Computed values

- second transition state in the aqueous cleavage of the In-O bond of In(OH)2(H2O)-OSn(OH)3 (a cluster model of an oxide of In, Ga, Zn or Sn, such as IGZO or ITO) by H2O2 (keeping its O-O bond), 3 further explicit waters, etchant at 1 mol/L, a path on which the metal first binds the new group; at this point: In-O breaks: B3LYP-D4/C-PCM In-O distance (bond to the leaving group) 3.032 Å, magnitude of the imaginary frequency 48 cm-1
- gas-phase reaction InCp + CH$_3$OH = In(CH$_3$O) + CpH: ωB97X-D3(BJ) In-O distance (new bond in the first product) 2.01 Å, In-O Mayer bond order (new bond in the first product) 0.86, Hirshfeld charge on the In in the first product 0.36 e, H-C distance (new bond in the second product) 1.11 Å, H-C Mayer bond order (new bond in the second product) 0.92